DFT results

When CdTe is calculated with GGA-PBE, the formation enthalpy is -0.46 eV per atom. Measurements on it find a formation enthalpy of -93 kJ/mol.
We ran PET-OMAD-S (machine-learned potential) on HfSnSe4 in P2/m, no. 10 (remark: doubtful: it includes the strain energy of another functional's geometry) and found that its formation enthalpy is -0.79 eV per atom.
We ran GGA-PBE on NaBiSn2O6 in R3 (remark: doubtful: it includes the strain energy of another functional's geometry) and found that its formation enthalpy is -1.41 eV per atom.
We ran rSCAN on ordered PtGe0.5Si0.5 in Pmn21, no. 31 (remark: doubtful: it includes the strain energy of another functional's geometry) and found that its formation enthalpy is -0.55 eV per atom.
When Nb3S4 in P63/m, no. 176 is calculated with LDA (remark: doubtful: it includes the strain energy of another functional's geometry), the formation enthalpy is -1.30 eV per atom.
When ordered InP0.5As0.5 in Cm, no. 8 is calculated with PET-OMAD-S (machine-learned potential), the formation enthalpy is -0.19 eV per atom.
When Hf3AlN in Cmcm, no. 63 is calculated with PET-MAD-S 1.6 (machine-learned potential), the formation enthalpy is -1.04 eV per atom.
We ran GGA-PBEsol on Cu2HfP2 in P-3m1, no. 164 and found that its formation enthalpy is -0.67 eV per atom.
When ordered Na2Si0.5Ge0.5S2O in Cm, no. 8 is calculated with PBEsol+D3(BJ) (remark: doubtful: it includes the strain energy of another functional's geometry), the formation enthalpy is -1.44 eV per atom.
We ran MACE-MPA-0 (machine-learned potential) on CdZnNCl in R3m, no. 160 and found that its formation enthalpy is -0.20 eV per atom.
When Ga2AlN3 in Immm, no. 71 is calculated with PET-OMat-S (machine-learned potential), the formation enthalpy is -0.43 eV per atom.
We ran MACE-MPA-0 (machine-learned potential) on NbNiAl2 in I-4m2 and found that its formation enthalpy is -0.30 eV per atom.